Calculated properties

The band of the symmetric Si-O stretch of O bonded to two Si (mixed with the symmetric Si-C stretch of CH3 bonded to Si; motion of the slab's own bonds; one mode per cell) at the reacting site after the step O-H* + SiMe3(NMe2) → O-SiMe3* + HNMe2 on Si(100)-(2×1), with one OH and one H on each dimer, and every OH on the same side of the row (1.2 nm² cell) was studied in rev-vdW-DF2 (remark: the product may have lower forms), where its ν̃_harm equals 535 cm⁻¹.